Simulation summary

Crystal  Space group  System  Functional  Remark  Surface energy [J/m2]
InGa3AlP5(100) surface  Imm2  5.9 Å film  DFT (PBEsol)  -  0.91
yttrium hexaboride (YB6)  Pm-3m  (110) surface plane, 14.4 Å film  SCAN+rVV10  doubtful: it includes the strain energy of another functional's geometry  3.06
In3GaPAs3(11-20) surface  P3m1  4.2 Å film  HISS  doubtful: it includes the strain energy of another functional's geometry  0.48
Hf2ZrCoCu2Al3  Amm2  (010) surface, 22.3 Å film  PET-OMat-S (machine-learned potential)  -  1.85
FeB-type zirconium monosilicide(110) surface  -  8.3 Å film  DFT (PBEsol)  -  2.07
Y2CuTe(010) surface  Cmcm  11.2 Å film  DFT (PBEsol)  -  0.33
WMo2Si6(010) surface  Fmmm  7.8 Å film  DFT (PBEsol)  -  2.64
CaLa2Cu2O6(101) surface  I4/mmm  7.4 Å film  DFT (r2SCAN)  -  1.09
SrCa2Zn2Si2(11-20) surface  R-3m  10.4 Å film  DFT (PBEsol)  -  0.98
BiAs3(0001) surface  R-3m  7.3 Å film  DFT (r2SCAN)  -  0.13
Nb5Cr(010) surface  Cmmm  13.4 Å film  PET-OMAD-S (machine-learned potential)  -  2.08
K2CdGeSe4(100) surface  I-4  3.8 Å film  DFT (PBEsol)  -  0.26
RuPt5(110) surface  P4/mmm  7.7 Å film  hybrid DFT (HSE06)  doubtful: it includes the strain energy of another functional's geometry  2.25
TiPo(11-20) surface  P63/mmc  5.6 Å film  hybrid DFT (HSE06)  doubtful: it includes the strain energy of another functional's geometry  0.40
Rh4CoNi5(100) surface  C2/m  6.4 Å film  MACE-MPA-0 (machine-learned potential)  -  2.21
Tl2PdClBr3  Amm2  (010) surface, 15.2 Å film  DFT (r2SCAN)  -  0.19